DFT results

Sn6Se5 (space group C2/m) by DFT-PBEsol -> electronic density of states near the Fermi level (within about 0.4 eV) 0.345 states/eV per atom
LiMg$_3$Rh$_4$Zn$_4$ (space group Cm) by HSE12+SOC (remark: doubtful: it includes the strain energy of another functional's geometry) -> mixing energy relative to MgRhZn and LiRhZn in the Amm2 structure 14.08 meV per atom
ordered Mg$_{0.75}$Zn$_{0.25}$Ge$_{0.5}$Si$_{0.5}$O$_3$ (space group P1) by vdW-DF-C09 (remark: doubtful: it includes the strain energy of another functional's geometry) -> E$_f$ -2.54 eV per atom
infinite-layer CaCuO$_2$, $\mathrm{Sn_{Cu}}$ defect, 25% Sn by DFT (LDA) -> electronic density of states near the Fermi level (within about 0.4 eV) 0.206 states/eV per atom
La$_2$Rh$_2$Au (space group P4/mbm) by N12 (remark: doubtful: it includes the strain energy of another functional's geometry) -> E$_f$ -0.70 eV per atom
MnSn2O2Cl2, S substituting for Cl in a sheet, 1 in 10 by HSE12 (remark: not the ground state) -> calculated ε(lowest unoccupied) − ε(highest occupied) 0.931 eV, cell spin magnetic moment 24 Bohr magnetons, largest atomic spin magnetic moment 4.582 Bohr magnetons
ZrTa$_2$AlC$_2$ (space group P6$_3$/mmc), $\mathrm{Zr_{Al}}^{×}$ defect, 48-atom cell by DFT-r2SCAN (remark: doubtful: the average over energy may be far from the value at the Fermi level itself, and can even change the other way) -> electronic density of states near the Fermi level (within about 0.4 eV) 0.305 states/eV per atom
Sc$_2$Hf$_2$Ir$_3$ (space group R$\bar{3}$m), $\mathrm{Pd_{Ir}}$ defect (11-fold site), 1 in 21 by TM -> electronic density of states near the Fermi level (within about 0.4 eV) 0.388 states/eV per atom
In2SbSe (space group P4/mmm) by r2SCAN+D4+SOC (remark: doubtful: it includes the strain energy of another functional's geometry) -> E$_f$ -0.36 eV per atom
Au$_4$InGa$_2$, (10$\bar{1}$1)-oriented slab, about 11 Å thick (on the ordered crystal's own axes), with Si for the outermost Ga by DFT-HSE06 -> electronic density of states near the Fermi level (within about 0.2 eV) 0.266 states/eV per atom
Al6C3N2 (space group R-3m), Be substituting for Al (next to 1 N), 1 in 24 by DFT-PBEsol -> substitutional energy -0.05 eV
PtCs2Cl2Br2 (space group Pmm2), neutral Br vacancy, 28-atom cell, from the pure elements by DFT-r2SCAN -> E$_{form}$ 2.72 eV